DFT results

Within AM05, lanthanum lithium zinc silicide (La2LiZnSi2) (P-6m2) (remark: doubtful: it includes the strain energy of another functional's geometry) is found to have a ΔHf of -0.55 eV per atom. Al7P4SbAs2 (P1) was studied in r2SCAN, where its hole effective mass (harmonic mean over directions) equals 0.337 m₀, its highest Gamma-point phonon wavenumber of the calculated cell equals 427.3 cm-1 and its enthalpy of mixing ΔH_mix from the R3 end members Al7P4Sb3 and Al7P4As3 equals 5.809 meV per atom.